DFT results

crystal	space group	case	functional	remark	result
MgW	Cmmm	(100) surface, 10.1 Å film	DFT-LDA	-	density of states within about 0.2 eV of the Fermi level 0.854 states/eV per atom
CoNiSi4	R-3m	(11-20) surface, 3.8 Å film	DFT-LDA	doubtful	density of states within about 0.2 eV of the Fermi level 0.509 states/eV per atom
rhombohedral Co1 Rh1(11-20)	R-3m	film thickness 5.3 Å	GGA-PBE	-	density of states within about 0.2 eV of the Fermi level 1.308 states/eV per atom; spin polarisation near the Fermi level -41.37 %; largest spin moment on one atom 2.030 μB
rhombohedral Cu1 Ni1 Se1 Te1	R3m	-	GGA-PBEsol	-	density of states within about 0.2 eV of the Fermi level 0.611 states/eV per atom; mean Fermi velocity 5.525 10⁵ m/s
TiSe	Pnma	(001) surface, 9.4 Å film	r²SCAN	-	density of states within about 0.2 eV of the Fermi level 0.756 states/eV per atom
rhombohedral Cu3 Ni1(11-20)	R-3m	film thickness 7.5 Å	GGA-PBEsol	-	density of states within about 0.2 eV of the Fermi level 0.624 states/eV per atom; spin polarisation near the Fermi level -23.35 %; largest spin moment on one atom 0.466 μB
orthorhombic Mo1 Se1 Te1	Pnma	two-dimensional structure, layer count 1	PBE+D3(BJ)	doubtful	density of states within about 0.2 eV of the Fermi level 0.213 states/eV per atom
cubic Co(111)	Fm-3m	film thickness 12.2 Å	GGA-PBE	-	density of states within about 0.2 eV of the Fermi level 0.970 states/eV per atom; spin polarisation near the Fermi level -68.58 %; largest spin moment on one atom 1.780 μB
Co3Ge2	P-6m2	-	GGA-PBEsol	-	density of states within about 0.2 eV of the Fermi level 0.947 states/eV per atom; spin polarisation near the Fermi level -31.90 %; largest spin moment on one atom 0.806 μB
TaMo	Cmmm	-	GGA-PBE	-	density of states within about 0.2 eV of the Fermi level 0.732 states/eV per atom; mean Fermi velocity 6.400 10⁵ m/s
bcc Fe(110)	-	film thickness 12.0 Å	GGA-PBE	-	density of states within about 0.2 eV of the Fermi level 1.087 states/eV per atom; spin polarisation near the Fermi level 19.07 %; largest spin moment on one atom 2.545 μB
AgAl3	C2/m	(010) surface, 4.4 Å film	PBE+D3(BJ)	-	density of states within about 0.2 eV of the Fermi level 0.332 states/eV per atom
orthorhombic Pt1 Sn4(001)	Ccce	film thickness 12.8 Å	r2SCAN+SOC	-	density of states within about 0.2 eV of the Fermi level 0.426 states/eV per atom
cubic Ge2 Ru1(111)	Fm-3m	film thickness 16.9 Å	GGA-PBEsol	-	density of states within about 0.2 eV of the Fermi level 0.719 states/eV per atom
orthorhombic Ca2 In1(010)	Pnma	film thickness 8.0 Å	r²SCAN	doubtful	density of states within about 0.2 eV of the Fermi level 0.810 states/eV per atom
HfWVC3	P3m1	-	GGA-PBEsol	-	density of states within about 0.2 eV of the Fermi level 0.451 states/eV per atom